Simulation summary

crystal, symmetry, system, method, remark, result
monoclinic HfO2, #14, W–C complex (WHf–CO), r²SCAN, C_O–W_Hf(+5) has rearranged away from the named sites; C_O–W_Hf can rearrange into a lower defect, metastable trap level Et − Ev (6+/5+) 0.74 eV
orthorhombic BaF2, Pnma, "F vacancy, site 4c at 0.47 0.25 0.83", r2SCAN with HSE06 band edges, -, luminescence band width at 300 K for capture of a hole by the defect with charge 0 0.61 eV